First-principles data

reaction Rh(C2H4)2(acac)* + O* → Rh(C2H4)2* + CH3C(O)2CHC(CH3)O* on Rh(111) precovered with 7.6 O per nm², 1.57 nm² cell, acac: acetylacetonate; rev-vdW-DF2 (remark: the layer has a lower arrangement that the search missed; the barrier may be too high, as the path starts above the reactants' lowest state; the layer rearranges into a higher form than its reference, and a lower one may exist; the search may have missed a lower arrangement of the layer; the barrier may be too low, as DFT didn't follow the whole path; DFT didn't follow the whole path); transition-state Rh–O bond length for the bond being broken 2.10 angstrom; C–O distance in the transition state, forming bond 2.13 angstrom; abs(ν_imag) at the TS, rigid slab 198 cm⁻¹; net atomic Bader charges summed over the adsorbate in the transition state -0.59 e; E_ZPE(TS) − E_ZPE(IS) -0.09 eV
amorphous In-Zn oxide (In:Zn = 1:3), Zn atom (bonded to 5 O; 3.96 Å from the defect) at interstitial H (charge +1; as a hydroxyl; nearest metals Zn at 2.4 Å, Zn at 2.4 Å, Zn at 2.5 Å, Zn at 2.5 Å and In at 3.0 Å); r2SCAN (remark: not checked against measurements; a learned potential made the glass; includes a lasting rearrangement of the glass; without the cell's charged background, about 0.2 eV higher per unit of positive charge; with the core hole its sign may differ); initial-state Zn 1s core-level shift (CLS) from the mean Zn binding energy in the defect-free film -0.28 eV; initial-state contribution to the Zn 1s binding energy shift, referenced to the same atom with no defect present 0.17 eV